Formula & Symmetry & Theory & Formation energy [eV/atom] \\
\hline
MgH$_4$O$_2$I$_2$ & C2/m, #12 & SevenNet-l3i5 (machine-learned potential) & -1.12 \\